Computed values

gas-phase reaction PtO → Pt + O by a collision-limit estimate on ωB97M(2)//PBE0-D3(BJ) with Lindemann falloff (remark: not checked against measurements; spin-orbit coupling is treated only roughly; a ground state's spin is unsure) => log10(k_max / s⁻¹) at 300 °C in 100 Pa N₂, with k_max an upper bound on the rate constant -25.6
rutile SnO₂, Ga–Sb complex (Ga_{Sn}–Sb_{Sn}), charge 0, atom: O with 1 Sb at 1.98 Å, 1 Ga at 2.08 Å and 1 Sn at 2.08 Å, 2.0 Å from the defect by HSE06 ΔSCF on r2SCAN geometries (remark: such values missed their lab check) => O 1s core-level shift relative to the perfect crystal 0.05 eV
Ga₂O₃ with an amorphous structure, Ga atom (neighbours O at 1.83, 1.88, 1.91, 1.92 and 2.09 Å; nearest metal Ga at 2.80 Å; 4.61 Å from the defect) at an O vacancy (charge +1; the missing O was bonded to 3 Ga; nearest metals Ga at 1.9 Å, Ga at 2.3 Å, Ga at 2.5 Å, Ga at 2.7 Å and Ga at 2.9 Å) by r²SCAN (remark: a learned potential made the glass; the structure isn't a minimum in HSE06; this form is never the stable one in HSE06) => s contribution to the local spin moment in the PAW sphere 0.006 electrons, on-site p spin magnetisation within the PAW radius 0.006 electrons, d component of the site-projected spin magnetisation (PAW sphere) 0.001 electrons
adsorbate-free Mo(110), S atom (bonded to H and C, and to 2 Mo of the surface) of intact adsorbed MeSH, coverage 0.89 per nm² by PBEsol ΔSCF on r2SCAN+rVV10 geometries (remark: its lab check passed, but had no case like this; at best metastable, as a reacted form is lower) => S 2p3/2 core-electron binding energy (CEBE) from EF on a scale anchored to one measured line 164.10 eV
amorphous multicomponent oxide with In, Ga and Zn cations in a mole ratio of 2:3:1, O atom (neighbours In at 2.11 Å (which has 5 O), Ga at 2.14 Å (5 O), In at 2.20 Å (6 O), In at 2.36 Å (4 O); 3.3 Å from the defect) at an O vacancy holding one H (charge 0; as H on metal; the missing O was bonded to 1 In and 2 Ga; nearest metals In at 1.8 Å, Ga at 1.9 Å, Ga at 2.4 Å, Zn at 2.8 Å and In at 3.0 Å) by LAK on r2SCAN geometries (remark: a learned potential made the glass; this form is never the stable one in HSE06) => s contribution to the local spin moment in the PAW sphere 0.008 electrons, on-site p spin magnetisation within the PAW radius 0.067 electrons
Al₂O₃, Al primary knock-on atom (PKA), corundum structure, bonded to 6 O, 190-atom cell at 0 K, kicked along [1 -0.81 -0.19 -0.49], 39° from pointing at a bonded neighbour, on a line that passes 0.7 Å from the Al atom 3.1 Å ahead, one trajectory after a recoil of 56.3 eV by r2SCAN molecular dynamics => final number of aluminum vacancies (V_Al) 1, final number of oxygen vacancies (V_O) 0.00, final N_int + N_off-site + N_antisite 2, number of same-species replacements 0.00, final distance of the primary recoil atom from its original lattice site 1.6 Å
monoclinic P21/c Hf₀.₇₅Zr₀.₂₅O₂ with 12.5% cation-site La doping and 3.12% of O sites vacant for charge compensation, stress-free, one quasi-random Hf21Zr7La4O62 cell by r2SCAN+rVV10 => average Bader charge of La 2.15 e, average Bader charge of Hf 2.71 e, average Bader charge of Zr 2.67 e, average Bader charge of O -1.36 e
O interstitial defect in a low-density amorphous InGaZnO₄ network (5.24 g cm⁻³), at a site where it rests at charge 0 as a peroxide ion, with O bonded to In at 2.18 Å, In at 2.21 Å, and O bonded to Ga at 1.96 Å, In at 2.22 Å by HSE06 (relaxed in HSE06) (remark: a learned potential made the glass; not checked against measurements, and a related check on crystals missed; one site in one model; a lower form of another sort isn't counted) => defect correlation energy U_eff -0.92 eV
rutile TiO₂/GeO₂ (100) superlattice, 1 and 3 cation planes in turn, stress-free, space group P2/m, the ideal rutile cell's axes by PBEsol on r2SCAN+rVV10 geometries (remark: not checked against measurements) => average Born effective charge of O along the a axis -2.26 e, average Z*bb(O) -2.27 e, mean Born effective charge Z*cc of O -2.61 e
gas-phase dissociation GeMe3(OSiMe3) → GeMe2(OSiMe3) + CH3 by r2SCAN-D4//ωB97X-D3(BJ) (remark: not checked against measurements) => dissociation energy at 0 K 3.15 eV
gas-phase dissociative ionization e⁻ + WCpH2 → WH2 + Cp⁺ + 2 e⁻ by ωB97M-V//ωB97X-D3(BJ) (remark: not checked against measurements; a ground state's spin is unsure) => thermochemical threshold at 0 K 12.65 eV
gas-phase dissociation IrCp(C2Me2)(CO) → IrCp(CO) + MeC≡CMe, C2Me2: 2-butyne by B2GP-PLYP-D3(BJ)//ωB97X-D3(BJ) (remark: not checked against measurements; a ground state's spin is unsure) => dissociation energy at 0 K 2.81 eV
amorphous multicomponent oxide with In, Ga and Zn cations in a mole ratio of 1:1:4, O atom (bonded to 1 In, 2 Ga and 1 Zn at 1.91 to 2.31 Å), defect-free, quenched sample 2 by r²SCAN (remark: such values missed their lab check; a learned potential made the glass) => ¹⁷O C_Q -2.70 MHz, EFG tensor asymmetry 0.80
amorphous SiO₂ with 4.1×10¹⁴ OH/cm², butylphosphonic acid adsorbed, 1.45 nm² cell by ωB97M-V//r2SCAN+rVV10 (remark: not checked against measurements; one patch of a glass that a learned potential made; the slab has a lower form) => adsorption energy for molecular (undissociated) adsorption, negative if favorable -1.57 eV
single N-for-O substitution in an amorphous oxide with cation composition In:Ga:Zn = 10:1:1, mean over sites, Fermi level at the conduction band minimum, against ½N2 and ½O2 by r²SCAN (remark: a learned potential made the glass; not checked against measurements, and a related check on crystals missed) => defect formation energy E^f[X^q] for q = +1 5.00 eV, defect formation energy E^f[X^q] for q = -1 4.50 eV
SiBr₂Cl* dissociation into SiBrCl* and Br* on the Si-terminated C49-TiSi₂(021) surface (a < c < b) by RPBE//rev-vdW-DF2 (remark: not checked against measurements) => ΔE_rxn (species adsorbed separately) -0.62 eV
fivefold-coordinated site on GaF₃(011̄2), ligand transfer F* + Al(CH3)3 → CH3* + AlF(CH3)2, which hands CH3 to a top Ga atom (originally bonded to 5 F), 2.01 nm² cell by HSE06-D3(BJ)//r2SCAN+rVV10 (remark: r2SCAN+rVV10 missed its lab check on barriers; no saddle was found; the barrier from the intact adsorbed state is unknown) => effective activation energy Ea,eff (largest uphill climb from any state to a later one, desorption included) 1.78 eV
beta-Si₃N₄, S substitutional on N (S_{N}), on the N site with 3 Si neighbours at a mean 1.73 Å, net spin 0 μB at charge +1 and 1 μB at charge 0 by HSE06 (remark: one charge is never the lowest (negative U); one vibration describes it poorly; such values missed their lab check) => Huang–Rhys factor in charge state +1, starting from the geometry of charge state 0 57, ħω_eff, charge state q = +1, along the +1/0 configuration coordinate 45 meV, ħω_eff, charge state q = 0, along the +1/0 configuration coordinate 36 meV, PL band width W(0 K) for hole capture by the 0 state 0.60 eV
gas-phase dissociation GeCl4(NMe3) → GeCl3(NMe3) + Cl by PBE0-D3(BJ)//ωB97X-D3(BJ) (remark: not checked against measurements) => dissociation energy at 0 K 3.16 eV
gas-phase dissociative electron attachment e⁻ + InH3(PMe3) → InH2(PMe3)⁻ + H by ωB97M-V//ωB97X-D3(BJ) (remark: not checked against measurements) => thermochemical threshold at 0 K 2.21 eV
[Zn(H₂O)₆]²⁺ + C₆H₅N₃ ⇌ [Zn(C₆H₅N₃)(H₂O)₅]²⁺ + H₂O in water, ligand, in any protonation state: benzotriazole by PBE0-D3(BJ)/SMD//B3LYP-D4 with no outer waters (remark: the same calculation in ωB97M-V/SMD missed its lab check; the method's mean absolute error on like measurements is 8.8 log units) => log10 K_assoc at T = 25 °C 0.1
the gas-phase dissociative electron attachment e⁻ + V(CF3)Cl3 → V(CF3)Cl2 + Cl⁻ by PBE0-D3(BJ)//ωB97X-D3(BJ) (remark: not checked against measurements) => thermochemical threshold at 0 K -0.25 eV
dissociation of adsorbed AlH₃Br into AlH₃* and Br* on Al-terminated Al₃Ti(110) by optB88-vdW//rev-vdW-DF2 (remark: the same calculation in rev-vdW-DF2 missed its lab check) => Ea from the adsorbed reactant 0.30 eV
Au, migration of the O interstitial, path: the lowest for long-range travel by RPBE (remark: the same calculation in PBEsol missed its lab check) => migration volume (positive if pressure raises the barrier) -0.7 Å3, lowest slope of migration energy vs. tensile biaxial strain in the (111) plane among hop orientations -9 meV/%, strain derivative of the migration barrier for biaxial strain in the (111) plane (tensile positive), maximum over orientations 7 meV/%, change in migration barrier per unit tensile strain, uniaxial stress along [100] 0 meV/%
amorphous HfO₂ with 6.7×10¹⁴ OH/cm², (cyclopentadienyl)tris(dimethylamido)hafnium adsorbed on a full inhibitor layer of bis(dimethylamino)dimethylsilane (bound by SiMe2(NMe2)2 + H* → SiC4H12N* + C2H7N; 1.7 per nm²), 1.19 nm² cell, gas at 10 Pa by transition-state theory on optB88-vdW//r2SCAN+rVV10 (remark: not checked against measurements; one patch of a glass that a learned potential made; with estimated vibrations) => log10(equilibrium coverage) of the molecularly adsorbed species at 250 °C, as a fraction of sites and with reactions neglected -6.4
NbAs [I41md], free-standing 0.52 nm thick (100) film, 3 atomic layers by PBEsol on rescaled r2SCAN geometries => maximum atomic magnetic moment 0.36 μB, lowest signed atom-resolved magnetic moment (positive along the largest moment) -0.01 μB, sum of local magnetic moments per 12-atom cell 0.79 μB
4H-SiC [P6₃mc], carbon divacancy (v_{C}–v_{C}), in its lowest form at each charge by HSE06 (remark: not checked against measurements) => algebraically smallest eigenvalue of Pij, the elastic dipole tensor, in the +1 charge state with EF at the valence-band edge (positive if the crystal expands) -23.8 eV, median eigenvalue of Pij for q = +1 and EF = Ev (positive = lattice expansion) -1.7 eV, most positive principal value of the elastic dipole tensor for charge state +1, Fermi level pinned at the VBM (positive for an expansive defect) 12.4 eV
monoclinic (P21/c) HfO2 with Ti on 6.25% of the cation sites, clamped to the polar phase's (001) plane at -3% biaxial strain, in its own lowest orientation, one quasi-random Hf30Ti2O64 cell by HSE06 on r2SCAN+rVV10 geometries (remark: not checked against measurements) => energy above the polar Pca2_1 film -65.3 meV per formula unit
amorphous oxide of In and Zn in the atomic ratio 1:2, O atom (bonded to 2 In and 1 Zn; 3.51 Å from the defect) at an O vacancy (charge +2; the missing O was bonded to 4 In; nearest metals In at 2.4 Å, In at 2.4 Å, In at 2.5 Å, In at 2.7 Å and Zn at 3.0 Å) by r²SCAN (remark: not checked against measurements; a learned potential made the glass; the structure isn't a minimum in HSE06; without the cell's charged background, about 0.2 eV higher per unit of positive charge; with the core hole its sign may differ) => ΔEB(O 1s, initial state) with respect to the pristine-film O average -0.34 eV, initial-state oxygen 1s core-electron binding energy minus that of the same atom without the defect 0.12 eV
short-circuited TiN(111)/Pca2_1-Hf₀.₅Zr₀.₅O₂(001)/TiN(111) heterostructure with each electrode terminated by its Ti plane, 8 cation planes thick, ordered alloy, rock-salt TiN strained to fit the film, abrupt single-domain model, polarization counted from cubic fluorite, with 1/2 N added for each outermost cation at its top interface, polarized away from the top interface by LDA on r2SCAN+rVV10 geometries (remark: not checked against measurements; the film became distorted at an interface; the reference film became distorted at an interface) => top-interface CBO shift from the stoichiometric-interface value 0.28 eV
Σ5 (430)/(100)[001] asymmetric tilt grain boundary in diamond-cubic Si by r²SCAN => maximum interstitial hole radius (hole center to nearest nucleus) 2.55 Å
initially bare AlN(101̄0) with 3.2 N per nm² removed and 3 F put in place of each, reaction N(surface) + 3/2 F2(g) → 3 F(surface) + 1/2 N2(g), 0.93 nm² cell by HSE06//r2SCAN+rVV10 (remark: not checked against measurements) => integral reaction energy at this coverage, averaged from zero coverage -13.33 eV